First-principles data

Crystal; Case; Theory; Remark; Isotropic hyperfine constant A_iso of ¹¹⁵In [MHz]; Principal value of A(¹¹⁵In) with the smallest magnitude [MHz]; Principal hyperfine parameter Aii of ¹¹⁵In (second largest in magnitude) [MHz]; Largest-magnitude principal value of the ¹¹⁵In hyperfine tensor [MHz]
low-density amorphous structure of InGaZnO₄ at 5.24 grams per cubic centimetre; "In atom (neighbours O at 2.10, 2.11, 2.12, 2.18 and 2.37 Å; nearest metal Zn at 3.05 Å; 5.3 Å from the defect) at an O vacancy (charge +1; the missing O was bonded to 3 In and 1 Zn; nearest metals In at 1.6 Å, In at 2.0 Å, In at 2.8 Å, Zn at 2.8 Å and Zn at 3.3 Å)"; HSE06 on r²SCAN geometries; "not checked against measurements; a learned potential made the glass; this method's Ga and In couplings were 30 to 70% too small in two measured radicals; the isotropic part lacks core polarization; this form is never the stable one in HSE06"; 50.4; 46.7; 47.0; 57.6